Simulation summary

TiGa₂O₄Se (#30) / r2SCAN+U+rVV10 / mass density 4.92 g/cc / energy relative to competing phases 147 meV atom⁻¹
GeIr₂O₇ (#20) / r²SCAN / mass density 8.83 g/cc / energy relative to competing phases 47 meV atom⁻¹ / E_coh 4.87 eV/atom / DOS at the Fermi level 0.34 per eV per atom
InFeO₃ (#160) / r²SCAN / mass density 6.18 g/cc / energy relative to competing phases 24 meV atom⁻¹ / E_coh 4.86 eV/atom
Cr2AuC (P63/mmc) / r²SCAN / mass density 10.32 g/cc / E_coh 4.48 eV/atom / DOS at the Fermi level 0.865 per eV per atom
CrAuF₃ (#1) / r2SCAN+U / mass density 7.76 g/cc / energy relative to competing phases 72 meV atom⁻¹ / DOS at the Fermi level 0.07 per eV per atom
ζ-Ta₄C₃ (#166) / r²SCAN / mass density 14.68 g/cc / energy relative to competing phases -2 meV atom⁻¹ / E_coh 8.52 eV/atom / DOS at the Fermi level 0.20 per eV per atom
Mo₃TiB₈ (#191) / r²SCAN / mass density 6.75 g/cc / energy relative to competing phases 110 meV atom⁻¹ / E_coh 6.43 eV/atom / DOS at the Fermi level 0.36 per eV per atom
NbSe (#12) / r2SCAN+rVV10 / mass density 7.35 g/cc / energy relative to competing phases 53 meV atom⁻¹ / E_coh 5.60 eV/atom / DOS at the Fermi level 0.41 per eV per atom
MnCo₃F₁₂ (#2) / r2SCAN+U / mass density 3.99 g/cc / energy relative to competing phases 5 meV atom⁻¹
AgZr₂Si (#140) / r²SCAN / mass density 6.87 g/cc / energy relative to competing phases 231 meV atom⁻¹ / E_coh 5.12 eV/atom / DOS at the Fermi level 0.85 per eV per atom
AlAu₅Li₂ (#55) / r²SCAN / mass density 13.44 g/cc / energy relative to competing phases -3 meV atom⁻¹ / E_coh 3.45 eV/atom / DOS at the Fermi level 0.28 per eV per atom
Rb₁₂GaGe₄NbS₁₈ (#8) / r2SCAN+rVV10 / mass density 3.12 g/cc / energy relative to competing phases 41 meV atom⁻¹ / E_coh 3.71 eV/atom
TaZrInN₄ (#62) / r²SCAN / mass density 8.73 g/cc / E_coh 5.98 eV/atom
CrCaSb (#62) / r2SCAN+rVV10 / mass density 4.89 g/cc / energy relative to competing phases 60 meV atom⁻¹ / E_coh 3.59 eV/atom
FeY₂C (#12) / r²SCAN / mass density 4.98 g/cc / energy relative to competing phases 244 meV atom⁻¹ / E_coh 5.20 eV/atom / DOS at the Fermi level 0.22 per eV per atom
MnKTe₂ (#119) / r2SCANh / mass density 4.25 g/cc